## mono-H-terminated Ge(110), one H per top-layer Ge, etch step (*Ge)(*GeH)GeCl2 + Cl(g) → Ge-Cl-Ge, with the radical bridging the two atoms whose bond has parted (Cl• breaking the Ge-Ge chain bond; once the site has reacted with 1 HCl), 1.36 nm² slab cell
r2SCAN+rVV10 results
remark: not checked against measurements; other bonds change too; without the halogen atom's spin-orbit coupling
reaction energy (from the separated reactants to the product): -2.25 eV

## surface reaction SiH2I2(ads) → SiHI2(ads) + H(ads) on Co/Si-terminated CoSi(100) initially covered with PF3 at 4.3 per nm², slab cell with a surface area of 1.17 nm²
r2SCAN+rVV10//rev-vdW-DF2 results
remark: not checked against measurements; the slab's lower magnetic state isn't used
reaction energy (each species adsorbed separately): -0.22 eV

## ZrO2 with an amorphous structure, reaction Zr-O + H2S → Zr-SH + H-O of one molecule with one Zr-O bond, search over bonds of this kind, lowest result
rev-vdW-DF2 on r2SCAN+rVV10 geometries results
remark: the same calculation in r2SCAN+rVV10 missed its lab check on reaction energies; a learned potential made the glass; the search is unsure in glasses with a metal
reaction energy (from the free gas and the empty glass, negative if favourable): 0.37 eV

## Ni(tmeda)Cl2(ads) + AlH2(ads) → Ni(tmeda)Cl(ads) + AlH2Cl(ads) on NiAl(100) with Al termination, tmeda: tetramethylethylenediamine
rev-vdW-DF2 results
remark: this method puts whole depositions too far uphill
reaction energy (each species adsorbed separately): -0.13 eV

## elementary step AlF3* + * → AlF2* + F* on Rh(100)
r2SCAN+rVV10//rev-vdW-DF2 results
remark: this method puts whole depositions too far uphill
reaction energy (each species adsorbed separately): 0.71 eV

## the reaction Ru(dmbd)(CO)3* + O* → Ru(CH3C(CH2)C(CH2)CH2)(CO)3* + OH* on Ru(10-15), dmbd: 2,3-dimethylbutadiene
optB88-vdW//rev-vdW-DF2 results
remark: this method puts whole depositions too far uphill
reaction energy (each species adsorbed separately): 0.32 eV

## clean (111) surface of bixbyite In2O3, ligand transfer O* + MoF6 → O-MoF5* + F*, which hands F to a top In atom (originally bonded to 5 O), 1.78 nm² slab cell
HSE06-D3(BJ)//r2SCAN+rVV10 results
remark: not checked against measurements; the ligand ends on another atom
reaction energy (from the separated reactants to the product): -2.10 eV

## amorphous SiO2 with 4.1 OH per nm², reaction O-H* + O-SnI3* → (O)2SnI2* + HI (later ligand exchange; following O-H* + SnI4 → O-SnI3* + HI; the grafted Sn is bonded to one O of the surface), 1.45 nm² cell
HSE06-D3(BJ)//r2SCAN+rVV10 results
remark: not checked against measurements; one patch of a glass that a learned potential made
reaction energy (to the separated products): 1.65 eV
reaction energy (to the adsorbed products, before desorption): 1.17 eV
desorption energy of the gaseous product: 0.47 eV

## reaction SiH2I2* → SiHI2* + H* on Si-terminated tetragonal MoSi2(112) precovered with 3.6 (Cp) per nm², slab cell with a surface area of 1.65 nm²
optB88-vdW//rev-vdW-DF2 results
remark: not checked against measurements; the layer rearranges into a higher form than its reference, and a lower one may exist; the search may have missed a lower arrangement of the layer
reaction energy (each species adsorbed separately): 0.21 eV

## the reaction Ru(CH3C(O)CHC(CH2)O)(acac)2* → Ru(acac)2* + CH3C(O)CHC(CH2)O* on Al/Ru-terminated RuAl(110), acac: acetylacetonate
optB88-vdW//rev-vdW-DF2 results
remark: this method puts whole depositions too far uphill
reaction energy (each species adsorbed separately): -0.55 eV

## Si(100)-(2×1), with one H on each dimer atom, etch step (*Si)2SiBr2 + Br(g) → (*Si)SiBr3 + *Si• (Br• breaking the Si-Si back bond; once the site has reacted with 1 HBr), 1.18 nm² cell
HSE06-D3(BJ)//r2SCAN+rVV10 with a CCSD(T) cluster correction results
remark: not checked against measurements; the path was followed in a higher electronic state; without the halogen atom's spin-orbit coupling
reaction energy (from the separated reactants to the product): -1.15 eV

## bare GaP(110), etch step *PH2 + *PH → *P + PH3(g) (PH3 forming from PH2 and a neighbouring PH; once the site has reacted with 3 HF), 1.25 nm² cell
HSE06-D3(BJ)//r2SCAN+rVV10 results
remark: not checked against measurements; the initial surface may have a lower form; the product's form varies between like surfaces
reaction energy (to the separated products): 1.99 eV
reaction energy (to the adsorbed products, before desorption): 0.49 eV